LuOsGe (space group P6̄2m) | r2SCAN | ΔHf: -0.63 eV per atom
Fe2VO5F (space group Cc) | r²SCAN+U | ΔHf: -2.03 eV per atom
Ta₆GeTe₂ (space group I4/mmm) | PBE | ΔHf: -0.20 eV per atom
Mn₂FeCo₃Sb₃ (space group Imm2) | r2SCAN | ΔHf: -0.10 eV per atom
EuRhAs (space group I4₁md) | r2SCAN | ΔHf: -1.05 eV per atom
HfOsAl (space group Pnma) | r2SCAN | ΔHf: -0.58 eV per atom
Zr2Al (space group P6/mmm) | PBE | ΔHf: -0.04 eV per atom
guyanaite (chromium oxide hydroxide) (space group Pmn2₁) | r²SCAN+U | ΔHf: -1.92 eV per atom; vs measured: Cr2O3(H2O) (phase not stated): formation enthalpy -358 kcal/mol (298 K)